DFT results

* hexagonal TiSTe (P-6m2), in the MoSTe lattice: r2SCAN+rVV10 (remark: doubtful) spin polarisation near the Fermi level 52.79 %, largest spin moment on one atom 0.757 μB
* rhombohedral FeHfF6 (R-3m): DFT-PBEsol spin polarisation near the Fermi level -100 %, largest spin moment on one atom 3.550 μB